At the HSE06 on r²SCAN+rVV10 geometries level, a free-standing (110) slab of tetragonal (P42/nmc) ZrO$_{2}$ with 6 cation layers (Miller indices referred to a 3.6 × 3.6 × 5.2 Å cell, under +1.5% biaxial strain, clean surfaces, symmetry-constrained) (remark: not checked against measurements; keeps its phase only while its symmetry is held) shows a surface energy γ (mean of both faces, relative to the equally strained crystal) of 1.89 J/m², a relative energy (unstrained monoclinic P21/c bulk taken as zero) of 653.5 meV per cation and an absolute value of the vacuum-level discontinuity across the film of 0.00 eV.
At the r²SCAN level, an O atom (bonded to 1 In, 2 Ga and 1 Zn; 3.14 Å from the defect) at an O vacancy (charge 0; the missing O was bonded to 1 In, 1 Ga and 1 Zn; nearest metals Zn at 1.7 Å, Ga at 1.7 Å, In at 2.5 Å, Ga at 2.6 Å and In at 2.9 Å) in InGaZnO$_{4}$ in the amorphous phase (remark: not checked against measurements; a learned potential made the glass; includes a lasting rearrangement of the glass; with the core hole its sign may differ) shows an O 1s binding energy shift in the initial-state approximation, relative to the O mean in the pristine film of -0.28 eV and a change in the atom's initial-state O 1s binding energy on introducing the defect of -0.22 eV.
According to r²SCAN ΔSCF on r²SCAN+rVV10 geometries, a Cl atom (bonded to Mo) of intact adsorbed MoO2Cl2 on bare, unpassivated (001) surface of the monoclinic polymorph of HfO$_{2}$ (adsorbed at a surface density of 0.95 × 10¹⁴ per cm²) (remark: not checked against measurements; the surface is metastable, as it has a lower form; partly dissociated, with a bond stretched by over 18%; at best metastable, as a reacted form is lower; a bond of the surface opens) has an E$_{B}$(Cl 2p3/2) − E$_{B}$(Cl 2p3/2, Cl bonded to Mo in MoO$_{2}$Cl$_{2}$ gas) of -2.70 eV, a Cl 2p3/2 BE shift, initial-state part (reference: Cl bonded to Mo in gas-phase MoO$_{2}$Cl$_{2}$) of -1.24 eV and a Cl 2p3/2 final-state shift (screening part only) vs. Mo-bonded Cl in MoO$_{2}$Cl$_{2}$(g) of -1.46 eV.
At the RPBE//rev-vdW-DF2 level, CH$_{3}$O adsorbed on Ni(111) (lateral cell area: 0.85 nm²) (remark: not checked against measurements; the surface itself rearranges; at best metastable in rev-vdW-DF2; a forced packing, past saturation) shows a mean formation energy per adsorbate at 11.8 per nm², referenced to CH$_{4}$(g), H$_{2}$O(g) and H$_{2}$(g) of 2.65 eV.
At the ωB97M-V/C-PCM//B3LYP-D4 with no outer waters and a literature proton hydration energy level, the single-electron reduction of the [Ni(OH)$_{2}$(H$_{2}$O)$_{4}$]⁺ cation to its neutral form in water (remark: the same calculation in ωB97M-V/SMD missed its lab check) shows a standard reduction potential E° versus the standard hydrogen electrode of 1.61 V.
According to HSE, titanium-site copper (Cu$_{\mathrm{Ti}}$) in anatase TiO$_{2}$ (space group I4$_{1}$/amd, No. 141) (Q = +2, S = 5/2, point group ~Cs) (remark: a lower, rearranged state exists) has a total spin population on the Cu atoms of 1.08 electrons, a total spin population on the O atoms of 4.04 electrons and a total spin population on the Ti atoms of -0.12 electrons.
At the r²SCAN+rVV10 level, wurtzite AlN with Zn on 8.33% of the cation sites and Zr on 8.33% of the cation sites ((0001) film at -1% biaxial strain, one quasi-random Al40Zn4Zr4N48 cell) shows a volume per cation of 21.45 Å³, an axial ratio c/a of 1.611, a mean wurtzite internal parameter u of 0.3818 and an average in-plane normal stress, (σ$_{1}$ + σ$_{2}$)/2, tension positive of -4.3 GPa.
According to r²SCAN, a Ga atom (bonded to 4 O at 1.84 to 1.85 Å) in amorphous In-Ga-Zn oxide (In:Ga:Zn = 1:2:1) (defect-free, quenched sample 1) (remark: such values missed their lab check; a learned potential made the glass) has a ⁷¹Ga quadrupolar coupling constant C_Q of 10.8 MHz and a η (EFG) of 0.65.
According to rev-vdW-DF2, atomic Cl adlayer on Mo(111) (lateral cell area: 1.2 nm²) (remark: the surface itself rearranges) has an average formation energy per adsorbate at a coverage of 11.6 nm⁻², relative to gas-phase Cl$_{2}$ of -2.35 eV, an average formation energy per adsorbate at a coverage of 12.5 nm⁻², relative to gas-phase Cl$_{2}$ of -2.22 eV, an average formation energy per adsorbate at a coverage of 13.3 nm⁻², relative to gas-phase Cl$_{2}$ of -2.07 eV and an average formation energy per adsorbate at a coverage of 15.0 nm⁻², relative to gas-phase Cl$_{2}$ of -1.81 eV.
At the r²SCAN ΔSCF on r²SCAN+rVV10 geometries level, a surface Si atom (bonded to 3 O, and to F of the adsorbate; 2.3 Å below the adsorbate-free surface's top heavy atom) beside reacted F2 (split into CH3F (with CH3 from the slab, with no bond to the surface) and F (on Si)) on α-cristobalite SiO$_{2}$(101) slab with 4.9 Si-bound CH$_{3}$ per nm² of surface (adsorbed at a surface density of 0.61 × 10¹⁴ per cm²) (remark: its lab check passed, but had no case like this; other products may be lower) shows a Si 2p3/2 binding energy (referenced to the vacuum level of the adsorbate-free surface, calibrated to one measured line) of 108.17 eV, a silicon 2p3/2 core-electron binding energy shift (ΔCEBE) from the same level in the substrate of 0.71 eV, an initial-state Si 2p3/2 chemical shift referenced to the substrate signal of 0.44 eV and a Si 2p3/2 XPS shift due to final-state effects, measured from the substrate's own peak of 0.27 eV.
At the rev-vdW-DF2 level, substitutional Ni on one Si site 3.2 Å below the Si-terminated Mo$_{3}$Si(110) surface (remark: this method missed its lab check on pure metals) shows a Ni-for-Si replacement energy (reference states: ferromagnetic solid for Ni, elemental solid for Si) of 1.02 eV.
At the PBEsol ΔSCF on r²SCAN+rVV10 geometries level, a C atom (bonded to O and Ru, and to Cu of the surface; one of 2 alike) of intact adsorbed tricarbonyl(1,3-cyclohexadiene)ruthenium on pristine copper (111) substrate (adsorbed at a surface density of 1.14 × 10¹⁴ per cm²) (remark: not checked against measurements; at best metastable, as a reacted form is lower) shows a core-level C 1s binding-energy shift (relative to C bonded to O and Ru in gaseous Ru(chd)(CO)3, after adding the adsorbate-free surface's work function) of -2.00 eV.
According to HSE06 ΔSCF on r²SCAN geometries, a sulfur–vacancy defect pair (S$_{\mathrm{O}}$–V$_{\mathrm{O}}$) in ZnO (charge 0, atom: S with 4 Zn at 2.24 to 2.27 Å, part of the defect) (remark: such values missed their lab check, which had only other elements) has a S 2p BE shift referenced to the sulfur-on-oxygen defect with charge 0 of -0.02 eV.
According to r²SCAN+rVV10, an MFM capacitor at 0 V (ferroelectric: tetragonal P4mm PbTiO$_{3}$ (001), both electrodes: V (001)) (17 cation planes thick, ending in PbO, bcc V strained to fit the film, abrupt single-domain model, planes counted from the interface that the polarization points away from) (remark: not checked against measurements; the electrode is strained by up to 7.9%) has a DOS(E$_{F}$) of cation plane 13 of 0.00049 per eV per cation, a DOS(E$_{F}$) of cation plane 14 of 0.012 per eV per cation, a DOS(E$_{F}$) of cation plane 15 of 0.013 per eV per cation, a DOS(E$_{F}$) of cation plane 16 of 0.62 per eV per cation and a DOS(E$_{F}$) of cation plane 17 of 0.15 per eV per cation.
At the r²SCAN + spin-orbit coupling + Boltzmann transport with a constant relaxation time level, orthorhombic Sr$_{2}$PbGe$_{2}$ (space group Cmmm, No. 65) (relaxed using the r2SCAN functional, a the shortest axis and b the longest) (remark: the same calculation in r2SCAN missed its lab check on Hall coefficients for a constant mean free path; a component's sign depends on the scattering that is assumed) shows an ordinary Hall coefficient for B ∥ a and ω$_{cτ}$ ≪ 1 at 295 K (R$_{H}$ < 0 for electrons) of 0.421 ×10⁻¹⁰ m³/C, a 295 K ordinary Hall coeff. (low field, B along b, − for electrons, + for holes) of -1.73 ×10⁻¹⁰ m³/C, a low-field ordinary Hall coeff. (295 K, B ∥ c, n-type negative) of 7.48 ×10⁻¹⁰ m³/C and a directional mean of the ordinary Hall coefficient for ω$_{cτ}$ ≪ 1 at 295 K (R$_{H}$ < 0 for electrons) of 2.06 ×10⁻¹⁰ m³/C.
According to r²SCAN+rVV10, HCOOH adsorbed on the bare (110) facet of W (undissociated, 0.88 molecules/nm²) has a minimum O-W distance between adsorbate O and surface W of 2.11 angstrom, a minimum C-W distance between adsorbate C and surface W of 2.19 angstrom, a largest-magnitude change in C-O bond length on adsorption (signed) of 0.238 angstrom, a largest-magnitude change in C-H bond length on adsorption (signed) of -0.006 angstrom and a largest-magnitude change in O-H bond length on adsorption (signed) of 0.001 angstrom.
According to ωB97M-V//ωB97X-D3(BJ), the unimolecular decomposition of the isolated ZrF(OH)$_{3}$ cation to ZrF(OH)$_{2}$ + OH⁺ (remark: not checked against measurements) has a fragmentation energy at 0 K of 7.62 eV.
At the r²SCAN+rVV10 level, In-doped monoclinic HfO$_{2}$ (P21/c) with In on 6.25% of cation sites and charge-compensating vacancies on 1.56% of O sites (0% biaxial strain relative to the polar phase's (001) plane, lowest-energy orientation for this phase, one Hf$_{30}$In$_{2}$O$_{63}$ SQS cell) (remark: not checked against measurements) shows a minimum pseudocubic lattice parameter of 5.028 angstrom, a median of the three pseudocubic lattice parameters of 5.232 angstrom and a largest of the three pseudocubic cell lengths of 5.259 angstrom.
At the PBEsol on rescaled r²SCAN geometries level, a free-standing 0.47 nm diameter [110] nanowire of MoSi2 (space group I4/mmm) (6 atoms per repeat, as Mo2Si4, 300 K, current along the wire) (remark: not checked against measurements; partly reconstructed from the ideal cut; functionals differ widely on its moments; its moments gain little, and may vanish with more k-points; very sensitive to the Fermi level) shows a Sharvin conductance at a Fermi-level offset of -0.2 eV of 2.96 G₀, a Sharvin conductance at a Fermi-level offset of -0.1 eV of 2.67 G₀, a Sharvin conductance at a Fermi-level offset of +0.1 eV of 1.02 G₀ and a Sharvin conductance at a Fermi-level offset of +0.2 eV of 1.12 G₀.
At the PBE0-D3(BJ)//ωB97X-D3(BJ) level, the formation of the CO⁺/MnH⁻ ion pair in electron collisions with free MnH(CO) molecules (remark: not checked against measurements) shows a reaction threshold energy from thermochemistry at 0 K of 14.16 eV.
At the BEEF-vdW on rescaled rev-vdW-DF2 geometries level, Br substituting for one Si atom in the top layer of the Co/Si-terminated CoSi(100) surface (Br shifts off the site during geometry optimization) (remark: the same calculation in rev-vdW-DF2 missed its lab check on pure metals; the clean slab may be magnetic) shows an E$_{sub}$ (Br from HBr(g) − ½H$_{2}$(g), Si to Si(s)) of 0.16 eV.
According to r²SCAN+rVV10, an inhibitor layer of methoxytrimethylsilane (bound by SiMe3(OMe) → SiC4H11O* + ½ H2) on clean (0001) surface of ruthenium (in-plane cell area 1.57 nm², areal density of 0.6 molecules/nm²) has a ⟨d(C–Ru)⟩ for bonds to the surface of 2.32 angstrom, a ⟨d(O–Ru)⟩ for bonds to the surface of 2.24 angstrom, a mean net Bader charge of the largest adsorbed fragment per molecule of -0.33 e and a change in the surface-normal dipole moment per cell compared with the uninhibited surface, positive if its positive end is on the vacuum side of 0.79 e Å.
At the GGA-PBEsol level, hexagonal HfCo$_{6}$Ge$_{6}$ (space group P6/mmm, No. 191) (after r2SCAN structural relaxation) shows a ρ₀λ product along a (constant mean free path approximation) of 34.2 ×10⁻¹⁶ Ω m², a ρ₀λ product along c (constant mean free path approximation) of 7.92 ×10⁻¹⁶ Ω m² and a resistivity scaling figure of merit ρλ (constant-λ approximation, from orientation-averaged σ) of 16.2 ×10⁻¹⁶ Ω m².
At the DD-PBE0 on HSE06 geometries level, a silicon monovacancy (V$_{\mathrm{Si}}$) in sinoite (Si$_{2}$N$_{2}$O) (charge -3, spin 1/2, about C1 symmetry, nucleus: N with 2 Si at 1.63 to 1.64 Å, 2.77 Å from the atom with the most spin) shows an isotropic part of the nitrogen-14 hyperfine tensor of 31.8 MHz, an axial part b of the ¹⁴N hyperfine interaction (A∥ = a$_{iso}$ + 2b) of 7.79 MHz, a ¹⁴N nuclear quadrupole coupling constant of -1.16 MHz and a site spin magnetisation (Voronoi-cell integration) of 0.155 electrons.
According to r²SCAN ΔSCF on r²SCAN+rVV10 geometries, a surface Si atom (bonded to 4 Ni and Si, and to C of the adsorbate; 0.1 Å above the adsorbate-free surface's top heavy atom; one of 2 alike) beside intact adsorbed pyridine on clean NiSi(010) surface (indexed in Pnma with b as the shortest axis) (adsorbed at a surface density of 0.89 × 10¹⁴ per cm²) (remark: its lab check passed, but had no case like this; the thin slab distorts; the surface is metastable, as it has a lower form) has a Si 2p3/2 core-level binding energy relative to E$_{F}$ (calibrated against one experimental peak) of 99.41 eV, a silicon 2p3/2 core-electron binding energy shift (ΔCEBE) from the same level in the substrate of -0.16 eV, an initial-state Si 2p3/2 chemical shift referenced to the substrate signal of -0.18 eV and a Si 2p3/2 XPS shift due to final-state effects, measured from the substrate's own peak of 0.02 eV.
According to scalar-relativistic r²SCAN, a neutral B atom interacting with a neutral Zr atom in vacuum (lowest unrestricted SCF solution located) has a number of unpaired electrons (n$_{α}$ − n$_{β}$) at r = 0.9 Å of 1, a number of unpaired electrons (n$_{α}$ − n$_{β}$) at r = 1 Å of 1, a number of unpaired electrons (n$_{α}$ − n$_{β}$) at r = 1.1 Å of 1, a number of unpaired electrons (n$_{α}$ − n$_{β}$) at r = 1.2 Å of 1, a number of unpaired electrons (n$_{α}$ − n$_{β}$) at r = 1.3 Å of 1 and a number of unpaired electrons (n$_{α}$ − n$_{β}$) at r = 1.4 Å of 1.
According to r²SCAN, a Ga atom (bonded to 4 O; 3.06 Å from the defect) at an O vacancy holding one H (charge -1; as H on metal; the missing O was bonded to 4 Zn; nearest metals Zn at 1.7 Å, Zn at 2.1 Å, Zn at 2.2 Å, Zn at 2.7 Å and Ga at 3.1 Å) in amorphous ternary oxide containing gallium and zinc in a mole ratio of 1 to 5 (remark: not checked against measurements; a learned potential made the glass; it may ionize in a larger cell; metals trap two of the electrons, and in HSE06 such forms are almost never as stable as charge +1; without the cell's charged background, about 0.2 eV higher per unit of positive charge; with the core hole its sign may differ) has a Ga 1s binding energy shift in the initial-state approximation, relative to the Ga mean in the pristine film of -0.38 eV and a change in the atom's initial-state Ga 1s binding energy on introducing the defect of -0.06 eV.
At the HSE level, La substituting for Hf in a stack of amorphous HfO$_{2}$ sandwiched between Ti$_{3}$AlC(001) electrodes (N = 7.2×10¹³ cm⁻², 2.7 Å from the electrode's outermost plane at interface 1, site with 1 Al and 5 O bonds) (remark: one site in one model; run without spin; a hybrid's energy for a metal is a doubtful reference; not checked against measurements) shows a defect formation energy at the Fermi energy of the electrode relative to double-hcp lanthanum and hcp hafnium of -0.84 eV.
At the HSE06 on r²SCAN geometries level, an O atom (bonded to 2 In and 1 Ga; to 2 In and 2 Ga without the defect; 2.51 Å from the defect) at an O vacancy holding one H (charge -1; as H on metal; the missing O was bonded to 2 In and 1 Ga; nearest metals In at 1.7 Å, In at 1.8 Å, In at 2.1 Å, In at 3.0 Å and In at 3.6 Å) in amorphous 4:1:1 indium-gallium-zinc oxide (remark: such values missed their lab check; a learned potential made the glass; it may ionize in a larger cell; metals trap two of the electrons, and in HSE06 such forms are almost never as stable as charge +1) shows a ¹⁷O C_Q of 4.72 MHz.
According to r²SCAN+rVV10, P42/nmc-phase HfO$_{2}$ with 3.12% Sn cation substitution and uncompensated vacancies on 3.12% of the O sites (σ = 0, single SQS configuration, Hf$_{31}$SnO$_{62}$) (remark: not checked against measurements; the cell is held, and may deform if free) has a direction-averaged optical permittivity of 5.02.
At the rev-vdW-DF2//r²SCAN+rVV10 level, the reaction N(surface) + 3 HCl(g) → 3 Cl(surface) + NH3(g) on initially bare TiN(100), after replacing 5.6 N per nm² by 3 Cl each (0.71 nm² cell) (remark: not checked against measurements; a rebuilt layer, which a real surface needn't reach) shows a mean ΔE$_{rxn}$ from zero up to this coverage of -1.85 eV and a coverage-averaged reaction energy, 2.8 nm⁻² → this coverage of -0.88 eV.
At the r²SCAN level, interfacial Mn at coincident Ru(0001)/low-quartz SiO$_{2}$(0001) (O-terminated) (lowest-energy site, one solute atom per 0.82 nm², 13:4 surface unit cell match, twist angle 13.9°, SiO$_{2}$ strain -0.9% and -0.9%) (remark: an idealized interface, with no sites tried inside the SiO2) shows a r$_{min}$(Mn–O) measured from the solute of 1.83 angstrom, an atoms-in-molecules (AIM) charge of the Mn solute atom of 1.57 e, a μ$_{Hirshfeld}$(Mn solute) of 3.33 Bohr magnetons and a Voronoi cell volume of the Mn solute of 11.1 Å³.